At the r2SCAN+rVV10 level, the (4 0 -1) As2TeS2 surface [C2/m, #12] shows a surface energy of 0.27 J/m2.
According to DFT-r2SCAN, Hg3Gd [P63/mmc, #194] has a shear modulus of 17 GPa and a Young's modulus of 47 GPa.